PBEsol+SOC run on SbCrO3 [#161] finished: net magnetic moment = 0.00 μB/atom
PBEsol run on Ag2RbCsBrCl3 [#8] finished: bulk modulus = 18 GPa
OFR2 run on Al7AgCa2 [#115] finished: formation energy = -0.25 eV/atom
rev-vdW-DF2 run on Pb2HgCl4 [#12] finished: formation energy = -1.07 eV/atom
GAM run on WPt2 [I4/mmm] finished: volume = 15.7 Å³/atom
PET-OMat-S (machine-learned potential) run on Ga3NiLa2 [#25] finished: bulk modulus = 64 GPa
PBEsol+DMFT run on Ru2O3 [Immm] finished: largest lasting moment of a d shell in the paramagnet = 0.381 μB, largest instantaneous moment of a d shell = 1.384 μB, mass enhancement of the quasiparticles = 1.510
HSE06 run on HfTa3Si2 [Fmm2] finished: density of states within about 0.4 eV of the Fermi level = 0.428 states/eV per atom
r2SCAN run on Zn2La2I [#187] finished: resistivity from phonons at 300 K (in the basal plane) = 167.3 μΩ cm, resistivity from phonons at 300 K (along c) = 118.3 μΩ cm, electron-phonon coupling constant λ = 1.069, electrons' mean free path at 300 K = 1.598 nm
r2SCAN run on GaAu3Ba [#107] finished: resistivity times mean free path, ρλ (along c) = 26.73 10⁻¹⁶ Ω m²
LDA run on ordered Mg0.75Hg0.25S [#215], -2.25% uniaxial deformation along [001], cell otherwise fixed finished: calculated smallest direct gap = 2.005 eV
r2SCAN run on GeSi5 [#44], [010] axis strained uniaxially by -2.25% finished: lattice constant a = 3.877 Å, lattice constant b = 11.35 Å, lattice constant c = 5.513 Å, density = 2.917 g/cm³, mean distance to the nearest neighbour = 2.342 Å, shortest distance from Ge to its first shell of neighbours = 2.383 Å